Computed values

r²SCAN predicts that intermetallic Ba2Pt2Al in Fdd2, orthorhombic has a bulk modulus of 54 GPa.
r²SCAN gives the iron boride FeB in Cmcm, orthorhombic a density of 6.88 g/cm³, an energy above competing phases of -52 meV/atom, a cohesive energy of 5.68 eV/atom and a states at Fermi level of 0.46 per eV per atom. In experiments on FeB (Pnma), the density is 6.75 g/cm³.
r²SCAN gives the (110) surface of silver copper zinc oxide AgCu4ZnO8 in I-4m2, tetragonal a surface energy of 0.94 J/m².
r²SCAN predicts that the strontium zirconium nitride Sr3Zr4N7 in P21/m, monoclinic has a density of 6.04 g/cm³, an energy above competing phases of 19 meV/atom, a cohesive energy of 6.01 eV/atom and a states at Fermi level of 0.14 per eV per atom.
HSE06 predicts that majindeite (Mg2Mo3O8) has a formation energy of -2.26 eV per atom.
r2SCAN+rVV10 predicts that Ba4GeP4 in P-43n, cubic has a shear modulus of 23 GPa and a Young's modulus of 59 GPa.
r²SCAN predicts that the (210) surface of hafnium tungsten silicide HfWSi in Pnma, orthorhombic has a work function of 4.50 eV.
HSEsol gives Cs20BiAs3S16F8 in Cm a calculated band gap with spin-orbit coupling of 2.73 eV, a density of 3.70 g/cm³ and an energy above competing phases of 65 meV/atom.
r²SCAN gives the potassium bismuth oxide KBiO3 in Fd-3m, cubic a formation energy of -1.27 eV per atom.
r²SCAN predicts that the lithium yttrium tungsten oxide LiY9W4O24 in P-1, triclinic has a volume of 13.3 Å³ per atom.
r²SCAN gives Ag7V8O24 in P2 (remark: the magnetic order is undecided) a largest atomic moment of 0.22 μB, a magnetisation of 0.02 T, a size of the spin polarisation at Fermi level of 81 % and a lead of parallel spins over the best other order of 1 meV per magnetic atom.
r²SCAN predicts that intermetallic V2W3Hg in P4/nmm, tetragonal has a bulk modulus of 175 GPa.
r²SCAN gives the zirconium tantalum indium carbide Zr2TaInC2 in P63/mmc, hexagonal a volume of 15.7 Å³ per atom.
r²SCAN gives the (110) intermetallic Lu6Fe4Pd5 surface in Cmmm, orthorhombic a work function of 3.63 eV.
r2SCAN+U gives ordered W0.5Mo0.5O3 in P21, monoclinic a formation energy of -2.05 eV per atom.
G0W0@r2SCAN (with r2SCAN's spin-orbit coupling added) predicts that Hg3Cd4O6(OH)Cl in C2/m, monoclinic has a calculated least direct gap by G0W0 with spin-orbit coupling of 2.49 eV and a calculated excess of the least direct gap over the band gap by G0W0 with spin-orbit coupling of 0.02 eV.
HSE06 gives the manganese tin oxide MnSn2O5 in Cc, monoclinic a calculated band gap of 1.81 eV.
r²SCAN predicts that SrLaIrH6Te in P2/m, monoclinic has a bulk modulus of 54 GPa.
r2SCAN with spin-orbit coupling predicts that Cs2PtTe2S in P-1, triclinic has a share of Rashba's pattern in the conduction edge's spins in r2SCAN of 0.00 % and a valley splitting of the valence edge in r2SCAN of 0.000 meV.
G0W0@r2SCAN (with r2SCAN's spin-orbit coupling added) predicts that BaAgTeF in P4/mmm, tetragonal has a calculated least direct gap by G0W0 with spin-orbit coupling of 1.73 eV and a calculated excess of the least direct gap over the band gap by G0W0 with spin-orbit coupling of 0.00 eV.
the study of adsorption in HSE06+D4 (starting from r2SCAN+rVV10's structures) gives the (010) surface of platinum tin sulfide PtSnS in Pca21, orthorhombic (slab: large) an adsorption energy of CO by HSE06+D4 of -1.16 eV.
r2SCAN+rVV10 predicts that the silver gold niobium telluride AgAu2NbTe4 in P-42m, tetragonal has a bulk modulus of 30 GPa.
r2SCAN+D4 predicts that the (011) surface of LiBiO2(OH)2 in P21/c has a surface energy of 0.71 J/m².
r²SCAN predicts that the uranium cobalt boride UCo4B4 in P42/nmc, tetragonal (remark: the magnetic order is undecided) has a largest atomic moment of 1.48 μB, a magnetisation of 0.20 T, a size of the spin polarisation at Fermi level of 40 % and a lead of parallel spins over the best other order of -10 meV per magnetic atom.